Within ωB97M-V//r2SCAN+rVV10, TiI4 adsorbed on a full inhibitor layer of (dimethylamino)trimethylsilane (bound by SiMe3(NMe2) + H* → SiC3H9* + C2H7N; 2.8 per nm²) on a-SiO₂ slab with 4.1 surface OH per nm² (1.45 nm² surface unit cell) (remark: not checked against measurements; one patch of a glass that a learned potential made; the slab has a lower form) is found to have a non-dissociative adsorption energy (negative if bound) of -0.56 eV.